Task: estimate the HSE06-D3(BJ)//r2SCAN+rVV10 result for the reaction O-H* + HfI4 → O-HfI3* + HI at a full inhibitor layer of aniline (bound by aniline + OH* → C6H6N* + H2O; 4.2 per nm²) on amorphous HfO₂ with 6.7×10¹⁴ OH/cm² (1.19 nm² cell) (remark: not checked against measurements; a higher saddle may lie on the way; one patch of a glass that a learned potential made).
Answer: apparent activation energy relative to the separated reactants 1.48 eV, activation barrier from the adsorbed state 2.32 eV and ΔETS, inhibited minus uninhibited surface, each at its best site 4.09 eV

Q: What does r2SCAN+rVV10 give for the reaction [C6H15O3Si]* + Hf(MeCp)2Me(OMe) → Me* + [C6H15O3Si]Hf(MeCp)2(OMe)* (Hf(MeCp)2Me(OMe) = methoxo(methyl)bis(methylcyclopentadienyl)hafnium) at a full inhibitor layer of trimethoxy(propyl)silane (bound by Si(nPr)(OMe)3 → SiC6H15O3* + ½ H2; 1.9 per nm²) on clean (0001) facet of Ru (1.57 nm² cell) (remark: not checked against measurements)?
A: The apparent activation energy relative to the separated reactants is 1.38 eV, the activation barrier from the adsorbed state is 2.20 eV and the adsorbed-product state energy with respect to the isolated reactants is 0.09 eV.

Q: What does rev-vdW-DF2//r2SCAN+rVV10 give for the reaction [CH3O3S]* + MoCl5 → Cl* + [CH3O3S]MoCl4 at a full inhibitor layer of methanesulfonic acid (bound by MeSO3H + OH* → CH3SO3* + H2O; 3.6 per nm²) on amorphous Al₂O₃ with 7.2×10¹⁴ OH/cm² (1.11 nm² cell) (remark: not checked against measurements; from a constrained structure, not a true saddle; one patch of a glass that a learned potential made; the slab has a lower form; the true top may be higher)?
A: The apparent activation energy relative to the separated reactants is 0.32 eV and the activation barrier from the adsorbed state is 1.18 eV.

Q: What does optB88-vdW//r2SCAN+rVV10 give for the reaction Ru(tmm)(CO)3 → C7H5O3Ru* + H* (by C-H scission; Ru(tmm)(CO)3 = tricarbonyl(trimethylenemethane)ruthenium) at a full inhibitor layer of 3-hexyne (bound by hexyne → C6H9* + ½ H2; 3.3 per nm²) on clean (110) facet of Mo (1.54 nm² cell) (remark: not checked against measurements)?
A: The apparent activation energy relative to the separated reactants is 2.09 eV, the activation barrier from the adsorbed state is 2.71 eV, the ΔETS, inhibited minus uninhibited surface, each at its best site is 6.38 eV and the adsorbed-product state energy with respect to the isolated reactants is 0.69 eV.

Q: What does optB88-vdW//r2SCAN+rVV10 give for the reaction O-[C5H15N2Si]* + MoCl5 → O-MoCl4* + [C5H15N2Si]Cl at a full inhibitor layer of tris(dimethylamino)(methyl)silane (bound by SiMe(NMe2)3 + H* → SiC5H15N2* + C2H7N; 1.4 per nm²), less one molecule per cell, on amorphous SiO₂ with 4.1×10¹⁴ OH/cm² (1.45 nm² cell) (remark: not checked against measurements; one patch of a glass that a learned potential made; the slab has a lower form)?
A: The apparent activation energy relative to the separated reactants is 1.59 eV, the activation barrier from the adsorbed state is 3.05 eV, the adsorbed-product state energy with respect to the isolated reactants is -0.39 eV and the reaction energy including product desorption, relative to the separated reactants is 0.52 eV.

Task: estimate the optB88-vdW//r2SCAN+rVV10 result for the reaction [C5H13O2Si]* + Ru(tmm)(CO)3 → [C5H13O2Si]Ru(tmm)(CO)2* + CO (Ru(tmm)(CO)3 = tricarbonyl(trimethylenemethane)ruthenium) at a full inhibitor layer of trimethoxy(propyl)silane (bound by Si(nPr)(OMe)3 + H* → SiC5H13O2* + CH4O; 1.8 per nm²), less one molecule per cell, on TiN(111) terminated by a full O overlayer where the next N plane would sit, with one H per three O (1.62 nm² cell) (remark: not checked against measurements).
Answer: apparent activation energy relative to the separated reactants 0.82 eV, activation barrier from the adsorbed state 1.81 eV, adsorbed-product state energy with respect to the isolated reactants 0.55 eV and reaction energy including product desorption, relative to the separated reactants 0.90 eV

Task: estimate the r2SCAN+rVV10 result for the reaction [C5H9O2]* + Ru(tmm)(CO)3 → [C5H9O2]Ru(tmm)(CO)2* + CO (Ru(tmm)(CO)3 = tricarbonyl(trimethylenemethane)ruthenium) at a full inhibitor layer of pivalic acid (bound by tBuCOOH → C5H9O2* + ½ H2; 3.4 per nm²) on clean (111) facet of Cu (1.48 nm² cell) (remark: not checked against measurements; a higher saddle may lie on the way; an unconfirmed saddle).
Answer: apparent activation energy relative to the separated reactants 2.32 eV and activation barrier from the adsorbed state 2.78 eV

Q: What does r2SCAN+rVV10 give for the reaction MoF6 → MoF6* (between the inhibitors) at a full inhibitor layer of acetylacetone (enol) (bound by Hacac → C5H7O2* + ½ H2; 2.7 per nm²) on clean (110) facet of W (1.48 nm² cell) (remark: not checked against measurements; the inhibitors move aside, over an unknown barrier; the top may be a constrained point on the way into the layer)?
A: The apparent activation energy relative to the separated reactants is -0.64 eV.

Q: What does HSE06-D3(BJ)//r2SCAN+rVV10 give for the reaction [C5H7O2]* + Hf(NO3)4 → NO3* + [C5H7O2]Hf(NO3)3 at a full inhibitor layer of acetylacetone (enol) (bound by Hacac + NH2* → C5H7O2* + NH3; 3.4 per nm²) on a-Si₃N₄ surface bearing 4.3 NH₂ groups and 4.3 NH groups per nm² (1.16 nm² cell) (remark: not checked against measurements; a higher saddle may lie on the way; from a constrained structure, not a true saddle; its edge-sharing tetrahedra may be unusually reactive; one patch of a glass that a learned potential made; the slab has a lower form)?
A: The apparent activation energy relative to the separated reactants is 3.40 eV and the activation barrier from the adsorbed state is 4.90 eV.